Simulation summary

r²SCAN + T-matrix and Boltzmann transport gives tellurium replacing carbon in 4H-carborundum (No. 186) (polytype 4H, cubic (k) C site, charge state +2, N_def = 1E20 cm^-3, carrier scattering of phonons omitted) (remark: this method missed its lab check on dopants that give free carriers; the defect's scattering is probably a little low) a κ_L (⊥ c, 300 K) of 146 W/m·K and a phonon thermal conductivity parallel to the c-axis at T = 300 K of 128 W/m·K.